DFT results

Formula, Space group, Case, Functional, Remark, Result
Ca3SnF2, Cmcm, "Cd_Ca defect (4-fold site), 1-in-12 replacement", r2SCAN+D3(BJ), -, substitution energy 2.71 eV
BaYZn2Ge2, P63/mmc, "Ag substituting for Zn, 1 in 12", r2SCAN, -, lattice constant a 4.279 Å; lattice constant c 17.96 Å; mean distance from the doped site to its 3 nearest neighbours 2.557 Å; change in volume per atom 0.438 %
Ba3Cu2O6, I4/mmm, "(101) surface, 3.8 Å film", r2SCAN, doubtful: it includes the strain energy of another functional's geometry, surface energy 0.79 J/m²
MnAuCu6, P-6m2, "neutral Mn_Cu defect (site 1 of 2), relative to the pure elements, supercell of 24 atoms", PBEsol, not the ground state, formation energy 0.52 eV